Calculated properties

| Compound | Space group | System | Method | Remark | Result |
|---|---|---|---|---|---|
| CH3CH2CH2CH on Ni(111) | - | - | optB88-vdW//rev-vdW-DF2 | the same calculation in rev-vdW-DF2 missed its lab check | formation energy relative to CH4(g) and H2(g) 2.45 eV |
| underdense amorphous InGaZnO4 of density 5.24 g/cm³ | - | O atom (neighbours Ga at 1.79 Å (which has 4 O), In at 2.10 Å (5 O), In at 2.21 Å (5 O); 2.0 Å from the defect) at an O vacancy holding one H (charge -1; as H on metal; the missing O was bonded to 1 In, 1 Ga and 1 Zn; nearest metals Ga at 1.8 Å, Zn at 2.1 Å, In at 2.3 Å, Zn at 2.9 Å and Zn at 3.2 Å) | HSE06 on r2SCAN geometries | such values missed their lab check; a learned potential made the glass; it may ionize in a larger cell; metals trap two of the electrons, and in HSE06 such forms are almost never as stable as charge +1 | ¹⁷O quadrupolar coupling constant C_Q 5.82 MHz; EFG tensor asymmetry 0.63 |
| CuAu-ordered GaAlAs2 | P-4m2 | Cr on Ga's site, an ordered alloy | r2SCAN meta-GGA | - | Bader charge on Cr for defect charge state q = +1 1.04 e; Bader charge on Cr for defect charge state q = 0 1.02 e; Bader charge on Cr for defect charge state q = -1 0.93 e; Bader charge on Cr for defect charge state q = -2 0.76 e |
| zinc-blende SiGe | F-43m | interstitial Ta, an ordered alloy, in the lowest form on its migration path | DFT (PBEsol) | not checked against measurements | lowest eigenvalue of the elastic dipole tensor in charge state 0 (positive for lattice expansion) 3.6 eV; intermediate principal elastic dipole component, charge 0 (sign convention: positive = expansive) 3.6 eV; P1 in the 0 charge state (elastic dipole principal values ordered P1 ≥ P2 ≥ P3, positive for dilatation of the crystal) 4.8 eV |